First-principles data

TPSS gives ordered Si1.5Ge0.5C (P2_1) (remark: doubtful: it includes the strain energy of another functional's geometry) a mixing energy relative to SiGe and SiC in the Cmc21 structure of -85.29 meV atom⁻¹.
DFT (PBEsol) gives Si6Ge5C (P1) (remark: doubtful: the cell and its end members may not have kept one structure) a mixing energy relative to SiGe and SiC in the Cmc21 structure of 31.87 meV atom⁻¹.